Calculated properties

| compound | space group | method | result | experiment |
|---|---|---|---|---|
| Ca6PdAu5 intermetallic | Cmmm | SevenNet-0 (machine-learned potential) | isotropic shear modulus μ (Hill approximation) 16.94 GPa; polycrystalline Young's modulus (Hill) 45.62 GPa; ν_H 0.346; longitudinal wave velocity of the polycrystalline aggregate 3.071 km s⁻¹; isotropic aggregate V_S 1.490 km s⁻¹; Debye characteristic temperature from elastic data 172.5 K | - |
| CaPtAuAl2 | P4/nmm | PET-OMAD-S (machine-learned potential) | isotropic shear modulus μ (Hill approximation) 20.47 GPa; polycrystalline Young's modulus (Hill) 57.33 GPa; C11 122.5 GPa; C12 65.60 GPa; C13 94.26 GPa; C33 130.0 GPa | - |
| Sr2RhGa intermetallic | R3m | MACE-MPA-0 (machine-learned potential) | isotropic shear modulus μ (Hill approximation) 9.79 GPa; polycrystalline Young's modulus (Hill) 25.92 GPa; C11 50.16 GPa; C12 28.58 GPa; C13 10.97 GPa; C33 31.78 GPa | - |
| In3P2As | Pmn2_1 | MACE-MPA-0 (machine-learned potential) | isotropic shear modulus μ (Hill approximation) 25.95 GPa; polycrystalline Young's modulus (Hill) 68.50 GPa; ν_H 0.320; calculated Vickers hardness (empirical relation) 3.918 GPa; longitudinal wave velocity of the polycrystalline aggregate 4.507 km s⁻¹; isotropic aggregate V_S 2.319 km s⁻¹ | - |
| L12 Fe3Al | Pm-3m | SevenNet-l3i5 (machine-learned potential) | isotropic shear modulus μ (Hill approximation) 68.05 GPa; polycrystalline Young's modulus (Hill) 182.3 GPa; C11 244.7 GPa; C12 161.7 GPa; C44 94.81 GPa; ν_H 0.340 | Fe3Al (DO3, Fm-3m): Young's modulus = 140 GPa (listed for Cr-containing Fe3Al (about 5% Cr, minor Mo, Nb, Zr, B)) |
| Al3Ga3NP3As2 | Pm | GFN1-xTB (tight binding) | isotropic shear modulus μ (Hill approximation) 34.62 GPa; polycrystalline Young's modulus (Hill) 88.88 GPa; highest Gamma-point phonon wavenumber of the calculated cell 437.5 cm-1; energy relative to the composition-weighted average of Ga6NP3As2 and Al6NP3As2 in their Pm forms -40.71 meV atom⁻¹; ν_H 0.284; calculated Vickers hardness (empirical relation) 5.227 GPa | - |
| Cd4HgS2Te2Se | Cm | PET-OMAD-S (machine-learned potential) | isotropic shear modulus μ (Hill approximation) 14.30 GPa; polycrystalline Young's modulus (Hill) 39.07 GPa; highest Gamma-point phonon wavenumber of the calculated cell 281.9 cm-1; energy relative to the composition-weighted average of Cd4HgS2Se3 and Cd4HgS2Te3 in their Cm forms 0.018 meV atom⁻¹; ν_H 0.366; longitudinal wave velocity of the polycrystalline aggregate 3.356 km s⁻¹ | - |
| Cu2B2S2TeSe | C2 | PET-OMat-S (machine-learned potential) | isotropic shear modulus μ (Hill approximation) 44.86 GPa; polycrystalline Young's modulus (Hill) 115.3 GPa; highest Gamma-point phonon wavenumber of the calculated cell 607.2 cm-1; energy relative to the composition-weighted average of CuBSSe and CuBSTe in their I212121 forms 7.798 meV atom⁻¹; ν_H 0.286; longitudinal wave velocity of the polycrystalline aggregate 5.352 km s⁻¹ | - |
| Sr3RhC3P2N | Pm | r2SCAN meta-GGA | isotropic shear modulus μ (Hill approximation) 17.32 GPa; polycrystalline Young's modulus (Hill) 44.26 GPa; ν_H 0.278; longitudinal wave velocity of the polycrystalline aggregate 3.918 km s⁻¹; isotropic aggregate V_S 2.174 km s⁻¹; Debye characteristic temperature from elastic data 258.7 K | - |
| Na2HgF4 (sodium mercury fluoride) | C2/m | DFT (PBEsol) | isotropic shear modulus μ (Hill approximation) 14.75 GPa; polycrystalline Young's modulus (Hill) 39.85 GPa; ν_H 0.351; longitudinal wave velocity of the polycrystalline aggregate 3.550 km s⁻¹; isotropic aggregate V_S 1.701 km s⁻¹ | - |
| Pb3Se2S | Cmcm | DFT-LDA | isotropic shear modulus μ (Hill approximation) 25.18 GPa; polycrystalline Young's modulus (Hill) 65.93 GPa; highest Gamma-point phonon wavenumber of the calculated cell 192.3 cm-1; ν_H 0.309; longitudinal wave velocity of the polycrystalline aggregate 3.346 km s⁻¹; isotropic aggregate V_S 1.758 km s⁻¹ | - |
| SrAgBi intermetallic | F-43m | DFT (PBEsol) | isotropic shear modulus μ (Hill approximation) 21.26 GPa; polycrystalline Young's modulus (Hill) 55.12 GPa; C11 76.30 GPa; C12 29.61 GPa; C44 19.97 GPa; ν_H 0.297 | - |